crystal & space group & case & measured & functional & remark & electron effective mass m* [m₀] \\
\hline
rhombohedral Al4C3 & R-3m & - & - & mBJ & doubtful & 0.39 \\
3R-ScCuO$_{2}$ & - & +4.5% (0001) biaxial strain & - & r2SCAN & - & 0.74 \\
SnSO$_{3}$ & P2$_{1}$/m & at the lattice parameters of PbSO$_{3}$ & - & r2SCAN & - & 0.69 \\
Cl & Pbca & - & - & HSE06+D3 & - & 2.76 \\
CsFeF$_{6}$ & R$\bar{3}$ & - & - & MS1 & doubtful & 7.44 \\
C$_{10}$H$_{5}$Cl$_{2}$NO$_{2}$ & P$\bar{1}$ & external pressure of 2 GPa & - & r²SCAN-L & doubtful & 6.98 \\
C$_{6}$H$_{6}$N$_{2}$O$_{4}$S & Cc & [001], [010] shear strain component = +0.75% & - & rVV10 & doubtful & 6.02 \\
double perovskite NaLa$_{2}$TaO$_{6}$ & - & [010], [001] shear strain component = +4.5% & - & r2SCAN & doubtful & 1.86 \\
CsNa2PO4 & I-42m & - & - & TASK & - & 0.49 \\
Be2Zn3S3Te2 & R3m & +1.8% shear strain between [0001] and [1-100] & - & r2SCAN & - & 0.24 \\
zinc-blende InP & F-43m & - & electron mass = 0.08 m_e (zincblende, 298 K) & PBEsol+D3 & - & 0.05 \\
Ba2Sc2O5 & P4/mmm & - & - & r²SCAN+rVV10 & - & 0.72 \\